Computed values

formula  space group  system  theory  calculated band gap [eV]
V2PdSi2  Immm  on the lattice of Ti2PdSi2  PBEsol  0.00